DFT results

Q: What does rev-vdW-DF2//r²SCAN+rVV10 give for Si(nPr)Cl3 adsorbed on α-cristobalite SiO2(101) with 4.9 single silanols per nm² (coverage 0.61 per nm², intact) (remark: the same calculation in r2SCAN+rVV10 missed its lab check)?
A: The adsorption energy (negative if bound) is -0.54 eV.

Task: estimate the HSE06-D3//r²SCAN+rVV10 result for SiF4 adsorbed on Si(111) with monolayer CH3 termination of the top Si atoms (coverage 0.87 per nm², intact) (remark: not checked against measurements).
Answer: adsorption energy (negative if bound) -0.20 eV